Li-Mg-Co-Sn compound LiMgCo3Sn3 [C2/m, monoclinic] by r²SCAN => calculated energy band gap 0.0 eV
ThNi2Al3 [P6/mmm] by r²SCAN => calculated energy band gap 0.0 eV; vs experiment: band gap 0 eV (Haucke compound, a metal, no gap)
KLiHgGe [P21/m] by r²SCAN => calculated energy band gap 0.6 eV
Cs2CI [I-42d] by HSE => calculated energy band gap 3.7 eV
KP3I4 [P21/c, monoclinic] by r2SCAN+rVV10 => calculated energy band gap 1.8 eV
LaMnHfO5 [P31m] by r2SCAN+U => calculated energy band gap 2.0 eV
CrRuO5 (chromium ruthenium oxide) [P4/n, tetragonal] by HSE06+D3 => calculated energy band gap 1.7 eV
Fe6TeO12 [R-3, rhombohedral] by r²SCAN => calculated energy band gap 1.4 eV
CuMn2S3 (copper manganese sulfide) [Ibam, orthorhombic] by HSE => calculated energy band gap 1.4 eV
SnIr2O6 [Pmn21] by r2SCAN+rVV10 => calculated energy band gap 0.0 eV
V2SiO4 [Fd-3m] by r²SCAN => calculated energy band gap 1.5 eV
CaZrSe3 [Cmcm] by r²SCAN => calculated energy band gap 0.4 eV